First-principles data

Ca2MgAs2 [Cmc21], interstitial H by hybrid DFT (HSE06) => E(1+/1-) - E_VBM 0.93 eV, E_CBM - E(1+/1-) 0.97 eV
skutterudite iridium triphosphide [Im3̄], H interstitial defect (Hᵢ) by r²SCAN with HSE06 band edges => E(0/1-) - E_VBM 0.01 eV, E_CBM - E(0/1-) 0.71 eV
BaAgSeF [P4/nmm], antisite F on the Se sublattice (F_Se) by hybrid DFT (HSE06) (remark: further charges may be stable) => E(1+/1-) - E_VBM 1.32 eV, E_CBM - E(1+/1-) 0.95 eV
Sc2TeS2 [Immm], F on Te's site by hybrid DFT (HSE06) (remark: further charges may be stable) => E(1+/0) - E_VBM 1.50 eV, E_CBM - E(1+/0) 0.03 eV
Ba₃HfF₁₀ [Cmcm], S atom occupying a F lattice site (S_F), 8g (0.16, 0.6, 0.25) by r²SCAN with HSE06 band edges (remark: further charges may be stable) => E(0/1-) - E_VBM 4.43 eV, E_CBM - E(0/1-) 4.52 eV
Zn₄O(AsO₄)₂ [P2₁/c], antisite Zn on the As sublattice (Zn_As), Wyckoff position 4e at (0.34, 0.5, 0.73) by r²SCAN with HSE06 band edges => E(2+/1+) - E_VBM 0.37 eV, E_CBM - E(2+/1+) 3.43 eV, E(1+/0) - E_VBM 0.60 eV, E_CBM - E(1+/0) 3.20 eV, E(2-/3-) - E_VBM 2.15 eV, E_CBM - E(2-/3-) 1.65 eV
Bi₆MgO₈(SO₄)₂ [C2], O-site vacancy (V_O), on the 2b lattice site at 0, 0.28, 0.5 by hybrid DFT (HSE06) => E(2+/0) - E_VBM 2.68 eV, E_CBM - E(2+/0) 1.62 eV
low-temperature La₂WO₆, Co atom occupying a W lattice site (Co_W), Wyckoff position 4a (0.05, 0.73, 0.82) by r²SCAN with HSE06 band edges (remark: further charges may be stable) => E(2-/3-) - E_VBM 2.61 eV, E_CBM - E(2-/3-) 2.14 eV, E(3-/4-) - E_VBM 3.45 eV, E_CBM - E(3-/4-) 1.30 eV
aluminium nitride, S atom occupying a N lattice site neighboring a Sc atom occupying an Al lattice site (S_N–Sc_Al) by DFT (r2SCAN) => E(1+/0) - E_VBM 4.31 eV
trigonal elemental selenium [P3₁21], substitutional F (F_Se) by r²SCAN+rVV10 with HSE06 band edges => E(1+/0) - E_VBM 0.23 eV, E_CBM - E(1+/0) 1.34 eV, E(0/1-) - E_VBM 0.79 eV, E_CBM - E(0/1-) 0.78 eV
Cd₃BeSe₄ [P4̄3m], Se-site vacancy (V_Se) by hybrid DFT (HSE06) => E(2+/0) - E_VBM 1.01 eV, E_CBM - E(2+/0) 1.11 eV
CaAu2O4 [I41/a], N on O's site by hybrid DFT (HSE06) => E(0/1-) - E_VBM 2.58 eV, E_CBM - E(0/1-) 0.77 eV